| Formula | Space group | Method | net spin moment [μB/atom] |
|---|---|---|---|
| Sn₃O₄ | P4₂/mbc | HSE06 | 0.00 |
| Zn2BeTe3 | Cc | r2SCAN+rVV10 | 0.00 |